{"formula": "rocksalt NaCl", "case": "neutral Na-site vacancy (V_Na), 32-atom cell, Na-rich", "xc": "DFT (LDA)", "remark": "doubtful: it includes the strain energy of another functional's geometry", "formation energy E_f [eV]": 5.2}